Simulation summary

Calculations on the (111) surface of TaVO4 (P2/c) (ending in O over O and O) with r2SCAN+U yield a perpendicular relaxation of the outermost oxygen atoms away from the slab's central plane of -0.10 Å.
With r²SCAN, we obtain for the (101̄0) facet of niobium digermanide (P6₂22) (half a plane of Nb termination above 2 Ge) a perpendicular relaxation of the outermost niobium atoms away from the slab's central plane of -0.40 Å.
With r²SCAN, we obtain for the (010) facet of Cd1 Mg2 O3 (Cc) (MgCdO termination above O) a perpendicular relaxation of the outermost cadmium atoms away from the slab's central plane of -0.14 Å, a perpendicular relaxation of the outermost magnesium atoms away from the slab's central plane of -0.18 Å and a perpendicular relaxation of the outermost oxygen atoms away from the slab's central plane of -0.06 Å.
Calculations on the (112̄0) facet of Cu1 S7 Si1 Y3 (P6₃) (Y (out of YS) termination above Y, S (out of YS) and S) with r²SCAN yield a perpendicular relaxation of the outermost yttrium atoms away from the slab's central plane of -0.62 Å.
With r2SCAN+rVV10, we obtain for the (001) facet of Bi1 Ge1 La4 Te2 (P2/m) (half a plane of BiTe termination above 2 La) a perpendicular relaxation of the outermost tellurium atoms away from the slab's central plane of -0.22 Å and a perpendicular relaxation of the outermost bismuth atoms away from the slab's central plane of -0.03 Å.
Calculations on the (101̄1) facet of palmierite-type Ba₃Nb₂O₈ (half a plane of Ba termination above Ba and O) with r²SCAN yield a perpendicular relaxation of the outermost barium atoms away from the slab's central plane of -0.58 Å.
Calculations on the (100) facet of Cd1 Cu1 O4 V1 (Cmcm) (O termination above CuCdVO₂) with r²SCAN yield a perpendicular relaxation of the outermost oxygen atoms away from the slab's central plane of -0.29 Å.
Calculations on the (101̄4) facet of Na1 S2 Tm1 (R3̄m) (S termination above NaTm) with r²SCAN yield a perpendicular relaxation of the outermost sulfur atoms away from the slab's central plane of 0.04 Å.
With r2SCAN+rVV10, we obtain for the (0001) facet of elemental phosphorus (P3̄m1) (P termination above P) a perpendicular relaxation of the outermost phosphorus atoms away from the slab's central plane of 0.02 Å.
Calculations on the (101̄1) facet of Rh1 Si3 Y2 (P6₃/mmc) (Rh termination above 3 Si and 4 Y) with r²SCAN yield a perpendicular relaxation of the outermost rhodium atoms away from the slab's central plane of -0.73 Å.
Calculations on the (401̄) facet of F2 Fe1 N1 (C2/m) (F termination above Fe) with r2SCAN+U+rVV10 yield a perpendicular relaxation of the outermost fluorine atoms away from the slab's central plane of 0.01 Å.
Calculations on the (0001) surface of NiF3 (R-3) (ending in half a plane of Ni over 3 F) with r2SCAN+U (remark: The electron affinity lies outside the usual range, so it may be wrong) yield a perpendicular relaxation of the outermost nickel atoms away from the slab's central plane of -1.98 Å.
With r2SCAN+U, we obtain for the (111̄) facet of Lu1 Mo1 O4 (C2/c) (half a plane of O termination above Mo) a perpendicular relaxation of the outermost oxygen atoms away from the slab's central plane of 0.68 Å.
Calculations on the (103) facet of Al4 Co1 Ge2 Sc2 (I4/mmm) (Sc termination above Al) with r²SCAN yield a perpendicular relaxation of the outermost scandium atoms away from the slab's central plane of -0.45 Å.
With r²SCAN, we obtain for the (0001) facet of erbium oxyselenide (P3̄m1) (O termination above Er) a perpendicular relaxation of the outermost oxygen atoms away from the slab's central plane of 0.01 Å.
With r²SCAN, we obtain for the (101) facet of Ir1 Ni1 (I4₁/amd) (Ni termination above Ir) a perpendicular relaxation of the outermost nickel atoms away from the slab's central plane of -0.11 Å.